{"compound": "gaseous Rh(EtCp)(CO)2", "system": "name: dicarbonyl(ethylcyclopentadienyl)rhodium", "method": "ωB97X-D3(BJ)", "minimum center–ligand bond length r(Rh–C) [Å]": 1.864, "maximum centre-to-ligand Rh–C distance [Å]": 2.288, "θ_C-Rh-C [degrees]": 91, "smallest C-Rh-EtCp angle [degrees]": 134, "largest C-Rh-EtCp angle [degrees]": 135}